| Formula | Symmetry | Case | experimental value | Theory | Surface formation energy [J/m2] |
|---|---|---|---|---|---|
| orthorhombic VNi3(100) surface | #59 | t_film = 4.0 Å | - | PET-OMat-S (machine-learned potential) | 2.28 |
| tetragonal W2RuPt(100) surface | #139 | t_film = 3.9 Å | - | DFT (PBEsol) | 3.31 |
| hexagonal CdO (cadmium oxide) | #176 | (10-10)-oriented surface, t_film = 4.9 Å | CdO (Fm-3m): mean surface energy = 0.5 J/m² (rough surface enthalpy from heat of dissolution of powder, heat of solution calorimetry) | DFT (PBEsol) | 0.92 |
| MgMnGe | P4/nmm | (100) surface, 5.7 Å film | - | MACE-MPA-0 (machine-learned potential) | 1.08 |